Simulation summary

Task: estimate the r²SCAN+rVV10 result for hexagonal actinium mononitride (P6₃mc).
Answer: heat of formation -1.33 eV atom⁻¹

Task: estimate the r²SCAN with spin-orbit coupling result for trigonal Bi₂Mg₂Ra (P-3m1).
Answer: r²SCAN band gap including spin–orbit coupling 0.31 eV

Q: What does r²SCAN give for Ga2O3, doped with 10^16.3 cm⁻³ Mg, grown at 750 °C with anion share 1 and 10^0 bar of hydrogen, annealed at 750 °C (remark: hydrogen from H2 or its compound with the anion, whichever gives it the lower chemical potential)?
A: The acceptor energy level is 0.385 eV.

Q: What does PBE give for a (111)-oriented surface of L12 AlZr₃?
A: The work function Φ is 4.10 eV.

Task: estimate the optB86b-vdW result for 3R-WSe2 (R3m).
Answer: net spin moment 0.00 μB/atom

Task: estimate the r²SCAN (on a learned potential's structures, which DFT didn't relax again where its forces were small, with any size correction from that potential's own relaxations) result for CuTaS3 (Pnma).
Answer: copper vacancy migration energy for three-dimensional diffusion 1.34 eV

Q: What does r2SCAN give for orthorhombic aluminium tungstate?
A: The volume is 15.4 Å^3/atom.

Q: What does r2SCAN give for tetragonal As₂Ba₂Cd (I4/mmm)?
A: The heat of formation is -1.04 eV atom⁻¹.

Q: What does PBE give for a (001)-oriented surface of orthorhombic NiSn₂Sr (Cmcm) (NM calculation)?
A: The work function Φ is 3.74 eV.

Task: estimate the r2SCAN result for tetragonal Ir₂NiRh (P4/nmm) (remark: the magnetic order is undecided).
Answer: site magnetic moment (max.) 0.75 μB, volume magnetization μ0M 0.29 T, spin polarization ratio at the Fermi energy (absolute value) 15 % and E(lowest non-FM order) − E(FM) 4 meV per magnetic atom

Task: estimate the r2SCAN result for monoclinic AlNa₃O₄Rb₂ (C2).
Answer: net spin moment 0.00 μB/atom

Q: What does r²SCAN+rVV10 give for hexagonal STeTh (P-62m)?
A: The volume is 26.1 Å^3/atom.